First-principles data

Calculations on CaCuBi in P6$_{3}$/mmc (geometry optimized at the r²SCAN level) with r2SCAN meta-GGA (remark: without dispersion, so weakly bound layers or chains may lie too far apart; its Fermi surface is small, so slight doping could change this greatly; it has a gap, or nearly one, in some functional, so may be no metal) yield an average carrier speed at the Fermi level of 4.17 ×10⁵ m/s. Calculations on Rh$_{3}$Bi$_{2}$S$_{2}$ in C2/m (r2SCAN-relaxed structure, c < b < a) with r2SCAN meta-GGA yield an average carrier speed at the Fermi level of 4.27 ×10⁵ m/s. Calculations on InP3 in R-3m (r2SCAN structure) with LAK (remark: its Fermi surface is small, so slight doping could change this greatly) yield an average carrier speed at the Fermi level of 5.18 ×10⁵ m/s. Calculations on LuRu2Si2 in I4/mmm (r2SCAN structure) with r2SCAN meta-GGA yield an average carrier speed at the Fermi level of 5.89 ×10⁵ m/s. With GGA-PBEsol, we obtain for RhBi3 in Pnma (r2SCAN structure, axes b < a < c) (remark: without dispersion, so weakly bound layers or chains may lie too far apart) an average carrier speed at the Fermi level of 4.77 ×10⁵ m/s. Calculations on Os$_{4}$Al$_{13}$ in C2/m (crystal structure from r²SCAN, cell edges b, c, a in order of increasing length) with r²SCAN+SOC yield an average carrier speed at the Fermi level of 4.71 ×10⁵ m/s. Calculations on Mg3Pt2Al in Fd-3m (r2SCAN structure) with GGA-PBEsol yield an average carrier speed at the Fermi level of 6.01 ×10⁵ m/s. With r2SCAN meta-GGA, we obtain for ullmannite-type PdSbSe (geometry optimized at the r²SCAN level) an average carrier speed at the Fermi level of 4.45 ×10⁵ m/s. Calculations on NiSi in Pmmn (crystal structure from r²SCAN, cell edges a, b, c in order of increasing length) with r2SCAN meta-GGA yield an average carrier speed at the Fermi level of 7.14 ×10⁵ m/s. Calculations on Pt$_{3}$Al in I4/mcm (geometry optimized at the r²SCAN level) with r²SCAN+SOC (remark: the lattice has imaginary phonons at 295 K in one or more functionals) yield an average carrier speed at the Fermi level of 4.44 ×10⁵ m/s. With HSE06 hybrid DFT, we obtain for NaAlSi in P4/nmm (geometry optimized at the r²SCAN level) an average carrier speed at the Fermi level of 4.72 ×10⁵ m/s. With HSE06 hybrid DFT, we obtain for Li3In2 in R-3m (r2SCAN structure) an average carrier speed at the Fermi level of 11.3 ×10⁵ m/s.